DFT results

We ran HISS on V_O defect in the interface region of a-Al2O3 on a-InGaZn4O7 (0.1 Å from interface 1 in a-Al2O3, coordinated by 2 Al and 2 Zn) (remark: one site in one model; a nearby site is lower; a lower state of another sort isn't counted; not converged with the cell's size; a lower structure may be missing; the same calculation in HSE06 missed its lab check) and found that its effective correlation energy U for defect charge q = +1 is -0.93 eV.
When the reaction Ru(acac)2(CO)2(g) + 8/3 SiH2I2(g) → RuSi(s) + SiI4(g) + 2 CH3CHO(g) + 4/3 CH3CCH(g) + 2/3 SiI2(g) + 4 CO(g) + 3 H2(g) (acac: acetylacetonate) is calculated with ωB97M-V with measured sublimation enthalpies and rev-vdW-DF2's formation energy of the solid (remark: this method missed its lab check), the reaction enthalpy at 298 K is 5.35 eV.
We ran LDA on r²SCAN+rVV10 geometries on a substrate-free alpha-Al2O3 film (R-3c corundum) with (11-20) orientation and 6 layers of cations (planes indexed in a 4.8 × 4.8 × 13.0 Å lattice, strained by -2% along both in-plane axes, bare surfaces) (remark: not checked against measurements) and found that its specific surface energy (mean of both faces, relative to the equally strained crystal) is 2.46 J m-2, its energy relative to the bulk α (corundum, R-3c) phase without strain is 457.3 meV per cation, its energy of the equally strained crystal that it was cut from relative to the bulk α (corundum, R-3c) phase without strain is 20.4 meV per cation and its absolute electrostatic potential energy difference between the vacuum regions on either side of the slab is 0.00 eV.
When the gas-phase ion-pair formation e⁻ + MoO2Me → Mo(O)Me⁺ + O⁻ + e⁻ is calculated with ωB97M-V//ωB97X-D3(BJ) (remark: not checked against measurements; unsure, as CCSD(T) disagrees), the thermochemical threshold at 0 K is 12.41 eV.
We ran PBEsol + Boltzmann transport with a constant mean free path on orthorhombic B2LuRu (space group Pnma, orthorhombic) (structure optimized with r2SCAN, axes chosen so that c > a > b) (remark: the same calculation in r2SCAN missed its lab check) and found that its apparent Hall density at T = 295 K based on the magnitude of the average RH is 1.68 ×10²² cm⁻³ and its Hall mobility at 295 K normalized to a 1 nm mean free path is 1.78 cm² V⁻¹ s⁻¹.
We ran r²SCAN-D4/SMD//B3LYP-D4 on the scission by aqueous OH⁻ of the Nb–N bond in a NbO(OH)2-NHNbO(OH)2 cluster modeling the oxidized surface of niobium nitride (3 extra explicit H2O, [etchant] = 1 M, hydrolysis pathway) (remark: this method missed its lab check; the metal has fewer neighbors than in many solids, so may react far more easily than its film; the metal may hold too few waters; ωB97M-V's barriers on metals are below measured ones; forms with a further bridge, which can be much lower, were left out) and found that its effective activation Gibbs energy at 25 °C (maximum rise above the lowest preceding minimum, reactants included) is 48.8 kJ/mol and its log₁₀(k_TST/s⁻¹) per bond (25 °C, [etchant] = 1 M) is 4.2.
When Mo on Zr's site in Pb2ZrTiO6 (space group R3m) is calculated with DD-RSH-CAM, the shortest Mo–O bond length, q = -1 is 2.07 Å, the displacement of Mo from the lattice site in charge state -1 is 0.14 Å, the shortest Mo–O bond length, q = -3 is 2.07 Å and the displacement of Mo from the lattice site in charge state -3 is 0.12 Å.
When the Pt(i) defect in β-silicon nitride (net spin moment: 1 μB for charge +1, 0 μB for charge 0) is calculated with DFT-r2SCAN, the mass-weighted displacement ΔQ between charge states +1 and 0 is 10.06 amu^½ Å and the maximum ionic displacement between the +1 and 0 charge states is 0.69 Å.
We ran HSE06 on r²SCAN+rVV10 geometries on layered hexagonal (held flat) AlN with Y on 16.7% of the cation sites (clamped to the wurtzite phase's (0001) plane at -3% biaxial strain, one quasi-random Al40Y8N48 cell) (remark: not checked against measurements) and found that its VBM relative to the wurtzite film's VBM (anion-aligned) is 0.65 eV and its bottom of the conduction band relative to that in the wurtzite film after aligning at the anion sites is -1.090 eV.
We ran transition-state theory on ωB97M-V//r²SCAN+rVV10 on the reaction O-H* + Ru(tmm)(CO)3 → O-Ru(CO)3(tmm·H)* (Ru(tmm)(CO)3 = tricarbonyl(trimethylenemethane)ruthenium) at a full inhibitor layer of acetylacetone (enol) (bound by Hacac + OH* → C5H7O2* + H2O; 3.0 per nm²) on hydroxylated ZrO2(-111) in the monoclinic phase, with 4.5 bridging OH/nm² (surface cell area 1.33 nm², p = 10 Pa) (remark: not checked against measurements; from a constrained structure, not a true saddle; with estimated vibrations) and found that its Arrhenius activation energy for reaction from the adsorbed state (250 °C) is 3.61 eV, its log10 of the forward rate constant from the adsorbed state (s⁻¹) at 250 °C is -21.5 and its log10 of the reactive sticking coefficient at 250 °C is -35.1.
When an O atom (bonded to 1 Ga and 2 Zn; 3.09 Å from the defect) at interstitial H (charge -1; as H on metal; nearest metals Zn at 1.7 Å, Zn at 1.9 Å, Ga at 2.4 Å, Ga at 3.2 Å and Zn at 3.3 Å) in amorphous Ga-Zn oxide (Ga:Zn = 1:1) is calculated with DFT-r2SCAN (remark: not checked against measurements; a learned potential made the glass; usually not the lowest form at this charge; without the cell's charged background, about 0.2 eV higher per unit of positive charge; with the core hole its sign may differ), the O 1s BE shift (initial state only) vs. mean O BE of the defect-free film is 0.14 eV and the O 1s binding energy shift in the initial-state approximation, relative to the same atom without the defect is -0.04 eV.
We ran RPBE on H at the Σ11 (113)[1-10] symmetric tilt grain boundary in fcc Ir (one solute atom per 0.86 nm²) (remark: only its sign in r2SCAN was checked against measurements) and found that its ΔW_sep per solute atom (Rice-Wang), solute at the most stable site of either fracture surface, negative for embrittlement is -1.32 eV.
We ran r²SCAN ΔSCF on r²SCAN+rVV10 geometries on a C atom (bonded to 4 C) of intact adsorbed tBuCOOH on HfO2 (amorphous, 6.7 surface OH per nm²) (surface coverage 0.84 nm⁻²) (remark: its lab check passed, but had no case like this; one small patch, and a learned potential made the glass; at best metastable, as a reacted form is lower) and found that its C 1s binding energy (referenced to the vacuum level of the adsorbate-free surface, calibrated to one measured line) is 290.54 eV.
We ran harmonic transition-state theory on rev-vdW-DF2 on the reaction Ta(C2H5)Br4* → Ta(C2H4)Br4* + H* on Al-terminated Al3Ta(110) (remark: this method missed its lab check on barriers; the barrier may be too low, as DFT didn't follow the whole path) and found that its log10 of the rate constant of the forward reaction in s⁻¹ at 200 °C is 7.8, its log10 of the rate constant of the forward reaction in s⁻¹ at 300 °C is 8.6, its log10 of the rate constant of the forward reaction in s⁻¹ at 400 °C is 9.2 and its log10(k_rev/s⁻¹) at 300 °C, per site at unit coverages is 10.8.
When HfCl4 adsorbed on a full inhibitor layer of aniline (bound by aniline + OH* → C6H6N* + H2O; 2.7 per nm²), less one molecule per cell, on a-TiO2 with an OH site density of 4.1 sites/nm² (supercell area of 1.46 nm²) is calculated with r²SCAN+rVV10 (remark: not checked against measurements; one patch of a glass that a learned potential made), the energy of molecular adsorption, with negative values meaning bound is -2.39 eV.
When O interstitial near the amorphous HfO2/amorphous InGaZnO4 interface (1.8 Å into the amorphous HfO2 from interface 1, bonded to 3 Hf at charge +2, bonded to 1 Ga + 2 Hf + 1 In at charge -2) is calculated with DFT-HSE06 (remark: one site in one model; the defect moves or rebonds away from this site; its depth differs with its charge; this method missed its lab check), the effective correlation energy U for defect charge q = -1 is -1.88 eV.
We ran optB88-vdW//r²SCAN+rVV10 on tricarbonyl(trimethylenemethane)ruthenium adsorbed on a full inhibitor layer of CF3COOH (bound by CF3COOH + OH* → C2O2F3* + H2O; 3.4 per nm²) on a-SiO2 with an OH site density of 4.1 sites/nm² (supercell area of 1.45 nm²) (remark: not checked against measurements; one patch of a glass that a learned potential made; the slab has a lower form) and found that its energy of molecular adsorption, with negative values meaning bound is -0.77 eV.
We ran harmonic transition-state theory on optB88-vdW//rev-vdW-DF2 on the elementary step Al(CH3)2Cl* → Al(CH3)Cl* + CH3* over the Al termination of θ-CuAl2(001) in the presence of 6.8 preadsorbed CH3 species per nm² (A = 1.46 nm²) (remark: the same calculation in rev-vdW-DF2 missed its lab check on clean surfaces' barriers; the surface itself rearranges; the layer rearranges into a higher form than its reference, and a lower one may exist; may be too fast, as any rise to the separated fragments isn't counted) and found that its log10 of the rate constant of the forward reaction in s⁻¹ at 200 °C is -5.3, its log10 of the rate constant of the forward reaction in s⁻¹ at 300 °C is -2.6, its log10 of the rate constant of the forward reaction in s⁻¹ at 400 °C is -0.7 and its log₁₀ of the reaction probability per gas-surface collision at 300 °C, without blocking by the layer is -14.0.
When a reaction intermediate of Rh(CH2CHCH2)(CO)2(g) + SiH4(g) → Rh(SiH3)(CO)2(g) + CH3CHCH2(g) (singlet state, reacting bonds present: old Rh–C and new Rh–Si only) is calculated with ωB97X-D3(BJ), the ΔS(298 K, 1 bar) relative to separated reactants is -141.6 J/(mol K), the Rh–H distance for the extra bond between the two reactants is 1.58 Å, the Mayer bond order of the extra rhodium–hydrogen bond connecting the two reactant fragments is 0.77 and the net charge of the first reactant fragment from Hirshfeld population analysis is 0.22 e.
We ran harmonic transition-state theory on rev-vdW-DF2 on the reaction ZrCl4* + SiH3* → ZrCl3* + SiH3Cl* on Si-terminated ZrSi2(021) (axes c < a < b) (remark: this method missed its lab check on barriers; the saddle has no imaginary mode on a rigid slab) and found that its log10 of the forward rate coefficient in s⁻¹ per surface site at 200 °C, for unit coverages of the reactants is 1.7, its log10 of the forward rate coefficient in s⁻¹ per surface site at 300 °C, for unit coverages of the reactants is 3.5, its log10 of the forward rate coefficient in s⁻¹ per surface site at 400 °C, for unit coverages of the reactants is 4.7 and its log10(k_rev/s⁻¹) at 300 °C, per site at unit coverages is 10.1.
We ran HISS on the F dopant at the O site of amorphous In-Ga-O with cation ratio In:Ga = 2:1 (O site originally coordinated by Ga (1.84 Å) and two In (2.11, 2.20 Å), EF at the CBM, referenced to ½F2 and ½O2) (remark: a learned potential made the glass; not checked against measurements; one site in one model) and found that its formation energy in charge state +1 is -0.54 eV and its formation energy in charge state -1 is 0.83 eV.
We ran DFT-PBEsol on cleavage through a sheet of interstitial H in the (0001) plane of hexagonal cobalt (space group P63/mmc, hexagonal) (hydrogen sheet concentration 38.25/nm², equivalent to 2 in each primitive planar cell, neutral supercell, split at an interlayer distance of 1.98 Å) and found that its unrelaxed cleavage energy at full separation is 3.809 J m-2.
When GaAs (F-43m) with 6.25% of the Ga atoms replaced by Si (1.4×10²¹ cm⁻³) (neutral dopants in a periodic supercell, undoped r2SCAN lattice parameters, without SOC) is calculated with DFT-r2SCAN (remark: not checked against measurements; the sampled k-points may miss some valleys), the EF relative to the CB edge (undoped host, equal number of excess electrons, jellium countercharge) is 0.868 eV.
When MeCHO adsorbed on Si(100)-(2×1), with one H on each dimer atom (adsorbed without dissociation, 0.85/nm²) is calculated with rev-vdW-DF2//r²SCAN+rVV10 (remark: not checked against measurements; at best metastable, as a reacted form is lower in r2SCAN+rVV10), the adsorption energy E_ads (negative = exothermic) is -0.28 eV.
When the aqueous conversion of [Hg(C2H8N2)(H2O)3]²⁺ (distorted square pyramidal, singlet, ligand bound by 2 amine N) to [Hg(C2H9N2)(OH)]²⁺ (linear, singlet, ligand bound by 1 amine N, protonated at amine N) (balanced by liquid water; ligand, in any protonation state: ethylenediamine) is calculated with ωB97M-V/SMD//B3LYP-D4 with no outer waters (remark: not checked against measurements), the standard-state Gibbs free energy change (25 °C) is -7.9 kJ/mol.
We ran transition-state theory on optB88-vdW//r²SCAN+rVV10 on the reaction N-H* + Mo(C6H6)2 → N-Mo(C6H6)(C6H6·H)* on AlN(0001) surface terminated by NH2 on three quarters of the top Al and by NH3 on the remaining quarter (surface cell area 1.00 nm², p = 10 Pa) (remark: r2SCAN+rVV10 missed its lab check on sticking probabilities; a lower path may exist; an upper limit; the polar slab has an unscreened field; with estimated vibrations) and found that its log10 of the forward rate constant from the adsorbed state (s⁻¹) at 250 °C is -20.3.
We ran ωB97X-D3(BJ) on gaseous SiMe2(OMe)2⁺ (doublet, cation of: dimethoxydimethylsilane) and found that its zero point energy (ZPE) is 4.302 eV.
When lone indium adatom on suspended monolayer 1H-TaS2 with one oxygen dopant replacing an S atom of the upper face (binding site reached from above the sheet) is calculated with rev-vdW-DF2 (remark: the same calculation in r2SCAN+rVV10 missed its lab check), the height above the mid-plane of the sheet is 3.35 Å.
We ran DFT (LDA) on rutile TiO2 with 2 Ga for Ti and 1 O vacancy in 8 formula units (lowest arrangement found, (101) film clamped to the lattice of IrO2, space group P1, the ideal rutile cell's axes, single domain at 0 K and fixed strain) (remark: the same calculation in r2SCAN+rVV10 missed its lab check; for one orientation of the dopants; undoped rutile TiO2 comes out much too soft) and found that its effective out-of-plane k value over ±1 MV/cm is 75.1, its induced out-of-plane polarisation at a field of 1 MV/cm, in the stiffer sense is 6.20 μC/cm² and its volumetric energy storage density (ESD) at 1 MV/cm across the film thickness in the stiffer bias polarity is 3.03 J/cm³.
When an O atom (bonded to 1 In, 1 Ga and 2 Zn; to 1 In, 1 Ga and 1 Zn without the defect; 3.69 Å from the defect) at interstitial H (charge -1; as a hydroxyl; nearest metals Ga at 2.3 Å, In at 2.4 Å, In at 2.6 Å, Zn at 2.7 Å and In at 2.9 Å) in a-InGaZnO (In:Ga:Zn = 2:1:2) is calculated with DFT-r2SCAN (remark: not checked against measurements; a learned potential made the glass; metals trap two of the electrons, and in HSE06 such forms are almost never as stable as charge +1; without the cell's charged background, about 0.2 eV higher per unit of positive charge; with the core hole its sign may differ), the O 1s BE shift (initial state only) vs. mean O BE of the defect-free film is -0.27 eV and the O 1s binding energy shift in the initial-state approximation, relative to the same atom without the defect is -0.30 eV.
We ran DFT-r2SCAN on a Ga atom (bonded to 4 O; 2.93 Å from the defect) at an O vacancy holding two H (charge 0; as two H on metals; the missing O was bonded to 2 In and 1 Ga; nearest metals In at 2.0 Å, Ga at 2.0 Å, In at 2.9 Å, Ga at 3.6 Å and Ga at 3.9 Å) in non-crystalline InGaZnO4 (remark: such values missed their lab check; a learned potential made the glass; includes a lasting rearrangement of the glass) and found that its ⁷¹Ga quadrupolar coupling constant C_Q is -10.0 MHz and its quadrupole asymmetry parameter η is 0.62.
We ran r²SCAN+rVV10 on an O atom (bonded to C and Al; one of 6 alike) of gaseous tris(acetylacetonato)aluminium (Al(acac)3) (free molecule) and found that its bonded O–C distance is 1.27 Å and its bonded O–Al distance is 1.88 Å.